Task: estimate the LAK ΔSCF on r2SCAN geometries result for a Zn atom (neighbours O at 1.94, 1.95 and 2.15 Å; H at 1.62 Å; nearest metal Zn at 2.78 Å; 1.62 Å from the defect) at an O vacancy with one H 2.2 Å away (charge -1; as H on metal; the missing O was bonded to 2 Ga and 2 Zn; the metals nearest to the vacant site are Ga at 1.4 Å, Ga at 1.6 Å, Zn at 2.1 Å, Zn at 2.6 Å and Zn at 2.7 Å) in amorphous oxide of Ga and Zn in the atomic ratio 1:1 (remark: not checked against measurements; a learned potential made the glass; metals trap two of the electrons; without the cell's charged background, about 0.2 eV higher per unit of positive charge).
Answer: zinc 2p core-level binding energy minus its mean value in the film without defects -0.20 eV

Q: What does r2SCAN+rVV10 give for one Ne atom in Ga2O3 (amorphous) (lowest-energy interstitial site of one cell, centre 2.45 Å from the nearest pristine host atom, shortest contact with the host Ne···O 2.57 Å, static configuration) (remark: a learned potential made the glass)?
A: The highest harmonic frequency from the guest-only partial Hessian is 170 cm-1, the 2nd highest harmonic vibrational wavenumber of the guest in the rigid glass is 160 cm-1 and the 3rd highest harmonic frequency of the guest (host atoms fixed) is 140 cm-1.

Task: estimate the TASK on r2SCAN geometries result for SiGe (F-43m) with Be on 1.56% of the Ge sites (3.7×10²⁰ cm⁻³) (ordered alloy, periodic array of neutral dopants, at the undoped r2SCAN lattice, no spin-orbit coupling) (remark: not checked against measurements).
Answer: carrier group velocity at the Fermi surface divided by that of the pristine host band, corrected for the array's zone folding 0.97, Fermi-surface spectral weight of the unfolded band 76 %, Be band character at E_F 3.9 % and site-projected band weight at the Fermi surface (replaced atom, before doping) 1.0 %

Q: What does HSE06 on r2SCAN geometries give for a Zn atom (neighbours O at 1.95, 1.97 and 2.04 Å; H at 1.71 Å; nearest metal Zn at 2.89 Å; 1.71 Å from the defect) at an O vacancy holding one H (charge -1; as H on metal; the missing O was bonded to 2 In and 2 Zn; nearest metals Zn at 1.9 Å, In at 2.1 Å, In at 2.3 Å, Zn at 2.7 Å and Zn at 3.2 Å) in amorphous oxide of In and Zn in the atomic ratio 1:2 (remark: such values missed their lab check; a learned potential made the glass; it may ionize in a larger cell; metals trap two of the electrons, and in HSE06 such forms are almost never as stable as charge +1)?
A: The ⁶⁷Zn quadrupolar coupling constant C_Q is 23.8 MHz and the electric-field-gradient (EFG) asymmetry η is 0.63.

Q: What does RPBE//rev-vdW-DF2 give for the reaction Si2Cl6* → 2 SiCl3* on Mo/Si-terminated tetragonal MoSi2(110) (remark: the barrier may be too low, as DFT didn't follow the whole path; it probably has a faster way to split)?
A: The E_a from the adsorbed reactant is 0.39 eV and the TS energy vs. gas-phase reactant is 0.33 eV.

Q: What does hybrid DFT (HSE06) give for the Mg_Si–F_O pair in alpha-quartz silicon dioxide in P3221 (lowest-energy configuration for each charge state) (remark: not checked against measurements)?
A: The ΔE_form at ε_vol = -1.5% (hydrostatic), q = -1, E_F at VBM is 58 meV, the ΔE_form at ε_vol = +1.5% (hydrostatic), q = -1, E_F at VBM is -60 meV, the ΔE_form (-2% biaxial strain, (001) plane, q = -1, E_F at VBM) is 167 meV, the ΔE_form (+2% biaxial strain, (001) plane, q = -1, E_F at VBM) is -196 meV, the strain-induced shift in formation energy for the lowest-energy defect orientation, uniaxial stress along [100], -1% strain, q = -1, E_F = E_VBM is 4 meV and the strain-induced shift in formation energy for the lowest-energy defect orientation, uniaxial stress along [100], +1% strain, q = -1, E_F = E_VBM is -76 meV.

Q: What does DD-RSH-CAM give for C on S's site in stibnite Sb2S3 in Pnma (on the 4c site with 3 Sb neighbours at a mean 2.72 Å)?
A: The transition level ε(+2/0) measured from the VBM is 0.94 eV, the transition level ε(+2/0) measured down from the CBM is 0.87 eV, the transition level ε(0/-2) measured from the VBM is 0.97 eV and the transition level ε(0/-2) measured down from the CBM is 0.85 eV.

Task: estimate the ωB97M-V/SMD//B3LYP-D4 result for the aqueous cleavage of the Si-O bond of SiH-O at a corner of the cage Si4O6, whose other corners bear H (a cluster model of hydrogen silsesquioxane) by F⁻ (3 additional explicit H₂O, etchant at 1 mol L⁻¹, associative reaction path) (remark: this method missed its lab check; rough, as its top isn't a saddle).
Answer: gas-phase electronic contribution to the activation free energy at 25 °C -34.8 kJ mol⁻¹, implicit solvation term in ΔG‡ (25 °C) 10.5 kJ mol⁻¹, contribution of the zero-point energy change to the free energy of activation at 25 °C 7.3 kJ mol⁻¹ and thermal enthalpy part of the Gibbs energy barrier at 25 °C -0.3 kJ mol⁻¹

Q: What does rev-vdW-DF2 give for the band of the symmetric Ru-Si stretch of SiH bonded to three Ru (one mode per cell) at the reacting site after the step SiH3(NiPr2) → SiH3* + NiPr2* on bare Ru(0001) surface (in-plane cell area of 1.0 nm²) (remark: not checked against measurements; the product may have lower forms)?
A: The I_IR per cell (E ⊥ surface) is 1.3 km/mol.

Q: What does r2SCAN ΔSCF on HSE06 geometries give for an N atom (bonded to 3 Si at 1.75 to 1.76 Å; 4.8 Å from the defect's centre; 5.0 Å into the amorphous Si3N4 from the other interface) at an N vacancy (charge -3; 6.2 Å into the amorphous Si3N4 from the interface) in a stack of Si3N4 capped with SiO2 (remark: atoms' shifts narrowly missed their lab check; one small model of the interface; not converged with the cell's size)?
A: The ΔE_B(N 1s) referenced to the average line position inside the a-Si3N4 layer without the defect is -1.09 eV.

Q: What does DFT (r2SCAN) give for an O atom (neighbours In at 2.15 Å (which has 6 O), In at 2.18 Å (4 O), In at 2.20 Å (5 O), In at 2.22 Å (6 O); 3.3 Å from the defect) at an O vacancy with one H 2.5 Å away (charge 0; as H on metal; the missing O was bonded to 3 In and 1 Zn; the metals nearest to the vacant site are In at 2.0 Å, In at 2.4 Å, In at 2.5 Å, In at 2.5 Å and Zn at 3.7 Å) in amorphous oxide of In and Zn in the atomic ratio 5:1 (remark: a learned potential made the glass; it may ionize in a larger cell; this form is never the stable one in HSE06)?
A: The s-channel spin population in the atom's projector augmented-wave sphere is 0.005 electrons and the atomic p spin population (PAW sphere) is 0.041 electrons.

Q: What does RPBE//r2SCAN+rVV10 give for the reaction H2S → SH* + H* (dissociative adsorption) on bare Ge(100), with buckled dimers (p(2×2)) (A = 1.28 nm² per surface cell) (remark: r2SCAN+rVV10 missed its lab check on barriers)?
A: The activation barrier relative to the adsorbed state is 0.24 eV, the E_TS − E(separated reactants) is -0.02 eV and the energy barrier of the reverse step is 0.82 eV.

Q: What does r2SCAN+rVV10 give for a near-interface V_Mo in a-HfO2/1L MoS2 (3.0 Å into the 2D MoS2 monolayer from interface 1, 6 S nearest neighbours) (remark: one site in one model; the carrier is trapped on other atoms nearby; not converged with the cell's size; the same calculation in HSE06 missed its lab check)?
A: The U_eff = E(q+1) + E(q−1) − 2E(q) at q = -2 is 0.61 eV and the U_eff = E(q+1) + E(q−1) − 2E(q) at q = -3 is 0.33 eV.

Task: estimate the r2SCAN+rVV10 result for the etch step (*Si)3Si(OCH3) + HCl(g) → (*Si)2SiCl(OCH3) + *SiH (HCl breaking the Si-Si back bond) on H/Si(111) at a coverage of one H on every top-layer Si atom (simulation cell of 1.15 nm²).
Answer: final-state length of the newly formed Si–Cl bond 2.10 Å and final-state length of the newly formed Si–H bond 1.50 Å

Q: What does r2SCAN ΔSCF give for Lu on Hf's site next to Nb on Hf's site in monoclinic HfO2 in P21/c (charge 0, atom: Nb with 7 O at 1.89 to 2.25 Å, part of the defect) (remark: such values missed their lab check, which had only other elements)?
A: The Nb 3d core-level shift with respect to Nb_Hf in the +1 charge state is -0.30 eV, the initial-state Nb 3d binding-energy shift with respect to the Nb_Hf defect with charge +1 is -0.32 eV and the final-state contribution to the Nb 3d core-level shift relative to Nb on the Hf site in charge state +1 is 0.02 eV.

Task: estimate the DFT (r2SCAN) result for an O atom (bonded to 1 In and 2 Ga; 3.46 Å from the defect) at an O vacancy (charge 0; the missing O was bonded to 3 Ga; nearest metals Ga at 1.5 Å, Ga at 1.6 Å, Ga at 2.4 Å, In at 3.4 Å and Ga at 3.4 Å) in amorphous oxide of In and Ga in the atomic ratio 1:1 (remark: such values missed their lab check; a learned potential made the glass).
Answer: ¹⁷O QCC (C_Q) 5.55 MHz and electric-field-gradient (EFG) asymmetry η 0.66

Q: What does optB86b-vdW on r2SCAN geometries give for Fe_O in iridium dioxide in P42/mnm (rich limits from the elemental reference phases or the onset of spontaneous vacancy formation, neglecting secondary compound phases) (remark: not checked against measurements)?
A: The solution energy of Fe under Ir-rich conditions, relative to bulk Fe is 3.16 eV and the solution energy of Fe under O-rich conditions, relative to bulk Fe is 4.58 eV.

Q: What does DFT (r2SCAN) give for the Sr_La–Mg_Al pair in rhombohedral lanthanum aluminum oxide (charge 0, atom: Sr with 12 O at 2.58 to 2.89 Å and 2 Al at 3.24 to 3.25 Å, part of the defect)?
A: The ground-state Bader charge of Sr is 1.61 e.

Task: estimate the PBEsol at r2SCAN's lattice result for the O_i–W_Hf pair in hafnium zirconate in Pc (orthorhombic (polar), (001) planes occupied alternately by Hf and Zr, defect charge +2, O site with CN = 3, C1 local symmetry).
Answer: O–O bond length at the defect 1.433 Å

Task: estimate the hybrid DFT (HSE06) result for Co on Al's site in wurtzite AlN in P63mc (charge +1, spin 5/2, about C3v symmetry, nucleus: N with 4 Al at 1.89 Å, 4.74 Å from the atom with the most spin, mean of 9 alike).
Answer: principal component of A(¹⁴N) with the smallest absolute value 0.08 MHz, nitrogen-14 hyperfine interaction tensor eigenvalue with the middle absolute value 0.08 MHz, largest-magnitude principal component of the nitrogen-14 hyperfine interaction 0.68 MHz and core spin-polarisation contribution to the ¹⁴N Fermi contact term -0.14 MHz

Q: What does r2SCAN+rVV10//rev-vdW-DF2 give for the dissociation of adsorbed MoOCl4 into adsorbed MoOCl3 and Cl on Al-precovered Mo(110) (14.3 Al atoms per nm²) (in-plane cell area 1.12 nm²) (remark: the same calculation in rev-vdW-DF2 missed its lab check on clean surfaces' barriers; it may split as it lands)?
A: The E_a from the adsorbed reactant is 0.40 eV.

Q: What does LAK on r2SCAN geometries give for an O atom (bonded to 2 In, 1 Ga and 1 Zn; 3.64 Å from the defect) at an O vacancy holding one H (charge +1; as H on metal; the missing O was bonded to 2 In and 1 Ga; nearest metals Ga at 1.7 Å, In at 2.4 Å, In at 2.6 Å, In at 3.3 Å and In at 3.6 Å) in amorphous multicomponent oxide with In, Ga and Zn cations in a mole ratio of 4:1:1 (remark: such values missed their lab check; a learned potential made the glass)?
A: The ¹⁷O QCC (C_Q) is -1.90 MHz.

Q: What does r2SCAN with semicore states give for a Ga atom (bonded to 4 O at 1.84 to 1.94 Å) in amorphous multicomponent oxide with In, Ga and Zn cations in a mole ratio of 2:3:1 (non-defective cell, melt-quench realization 4) (remark: such values missed their lab check; a learned potential made the glass)?
A: The ⁷¹Ga quadrupolar coupling constant C_Q is 17.9 MHz.

Q: What does PW6B95-D3(BJ)//ωB97X-D3(BJ) give for the pre-reaction complex of the gas-phase protolysis RuCl2(CO)3 + HI → RuClI(CO)3 + HCl (multiplicity = 1) (remark: not checked against measurements)?
A: The H_rel (298 K, separated reactants as zero) is -61.5 kJ mol⁻¹.

Task: estimate the transition-state theory on RPBE with r2SCAN+rVV10's prefactor result for a Ti monomer on Cu(110) (remark: the same calculation in r2SCAN+rVV10 missed its lab check on barriers; the adatom is metastable, as it's lower once it enters or rearranges the surface; the prefactor is assumed, and may be tenfold off).
Answer: rate constant k_ex(25 °C) per path for exchange with a surface atom 2.2e+09 s⁻¹, rate constant k_ex(100 °C) per path for exchange with a surface atom 9.1e+09 s⁻¹, rate constant k_ex(250 °C) per path for exchange with a surface atom 4.6e+10 s⁻¹ and rate constant k_ex(400 °C) per path for exchange with a surface atom 1.1e+11 s⁻¹

Q: What does r2SCAN ΔSCF on r2SCAN+rVV10 geometries give for a surface Ti atom (bonded to 8 Si, and to Cl of the adsorbate; 0.1 Å above the adsorbate-free surface's top heavy atom; one of 2 alike) beside reacted PCl3 (split into P (on Si and Ti) and 3 × Cl (on Ti)) on clean C54-TiSi2(001) slab (0.64 nm⁻² coverage) (remark: its lab check passed, but had no case like this; the thin slab distorts; the surface is metastable, as it has a lower form; its calibration, in a metal, may not carry over; other products may be lower)?
A: The Ti 2p3/2 core-level binding energy relative to E_F (calibrated against one experimental peak) is 454.24 eV.

Q: What does hybrid DFT (HSE06) give for the Y_Al–Ge_Al pair in α-aluminium oxide (charge 0, spin 1/2, about C3 symmetry, nucleus: O with 2 Al at 1.83 to 1.85 Å, 1 Ge at 2.12 Å and 1 Y at 2.27 Å, 2.12 Å from the atom with the most spin, mean of 3 alike) (remark: this charge is never the stable one)?
A: The PAW-sphere p spin population of the atom is 0.053 electrons.

Task: estimate the ωB97X-D3(BJ) result for the gas-phase protolysis NbF3I2 + HI → NbF2I3 + HF.
Answer: Δ‡S at 298 K and 1 bar (singlet PES, referenced to separated reactants) -154.6 J/(mol K) and vibrational zero-point component of Δ‡H on the singlet PES referenced to the separated reactants -0.5 kJ mol⁻¹

Task: estimate the PBEsol on HSE06 geometries result for the Mg_B–C_B pair in c-boron nitride (charge +1, spin 1/2, about Cs symmetry, nucleus: Mg with 4 N at 1.83 to 1.85 Å, part of the defect, 1.85 Å from the atom with the most spin) (remark: the isotropic part lacks core polarization).
Answer: ²⁵Mg isotropic hyperfine coupling constant 3.12 MHz and ²⁵Mg axial hyperfine parameter b (A∥ = a + 2b) -2.65 MHz

Q: What does RPBE give for a Bi monomer on Ta(100) (remark: the same calculation in r2SCAN+rVV10 missed its lab check on barriers)?
A: The lowest-barrier direction's hop activation energy is 1.483 eV.

Q: What does r2SCAN on r2SCAN+rVV10 geometries give for a surface Zr atom (bonded to 7 O and H; 1.7 Å below the adsorbate-free surface's top heavy atom) beside intact adsorbed trisilylamine on hydroxylated monoclinic ZrO2 (-111) facet with 4.5 μ-OH groups per nm² (0.75 nm⁻² coverage)?
A: The Bader charge on Zr in the ground state is 2.62 e and the net Bader charge of the core-ionized zirconium atom, core-hole charge included is 2.64 e.

Task: estimate the r2SCAN on r2SCAN+rVV10 geometries result for a Cl atom (bonded to B; one of 3 alike) of intact adsorbed BCl3 on Si0.5Ge0.5(100) with all dimers as OH–Si–Ge–H, alternating in orientation along the row (0.82 nm⁻² coverage) (remark: one random arrangement of the alloy).
Answer: Bader charge on Cl in the ground state -0.73 e, net Bader charge of the core-ionized chlorine atom, core-hole charge included 0.00 e, Bader electrons gained by the adsorbate upon core-hole creation (overestimates the charge transfer) 0.13 and peak-to-peak variation of the initial-state chlorine 2p3/2 shift among like atoms 0.12 eV